Simulation summary

## unmodified cobalt (0001), ordered monolayer of the carboxylic acid C12H24O2 (R-COOH → RCOO* + ½ H2, R = undecyl), surface density 5.44 molecules per nm², 2 in each cell
r2SCAN+rVV10 on rev-vdW-DF2 geometries results
remark: not checked against measurements; uncertain by about 0.2 μB
ΔM_spin of the FM slab upon adsorption: 0.2 μB per molecule